First-principles data

crystal  case  theory  remark  enthalpy minus the summed enthalpies of the isolated reactants, all at 298 K [kJ/mol]
MoO(CH3)3Cl···Al(CH3)2Cl product complex formed by gas-phase ligand exchange between MoO(CH3)2Cl2 and Al(CH3)3  singlet  PW6B95-D3(BJ)//ωB97X-D3(BJ) (ωB97X-V for some structures)  not checked against measurements  -141.7
reactant complex of the gas-phase abstraction Cu(Me-amd) + OH → Cu(CH3NC(CH3)NCH2) + H2O  doublet; Me-amd: N,N'-dimethylacetamidinate  r2SCAN-D4//ωB97X-D3(BJ)  not checked against measurements  -321.6